Computed values

α-cristobalite SiO$_{2}$(101) slab bearing 4.9 single silanols (≡Si-OH) per square nanometer of surface, band of the rock of CH3 bonded to N (mixed with the antisymmetric deformation of CH3 bonded to N; the highest in wavenumber of 3 such; 3 modes per cell) at the reacting site after the step La-O-H* + Hf(NMe2)4 → La-O-Hf(NMe2)3* + HNMe2 (earlier: LaCp3 binds at O-H and loses Cp as CpH, then H2O replaces the grafted group's Cp with OH, releasing CpH (twice)), cell area 1.6 nm²
functional: r²SCAN+rVV10
remark: such values missed their lab check in r2SCAN+rVV10; other bonds also changed, which the equation doesn't show; the product may have lower forms
intensity-weighted ⟨ν̃_harm⟩: 1275 cm^-1